Computed values

According to optB88-vdW, Sr4CdPbP2As2 (Pm) has a calculated smallest direct gap of 0.781 eV.
At the HSE06 level, MgNa2BrClI2 (Immm) shows a calculated smallest direct gap of 4.337 eV.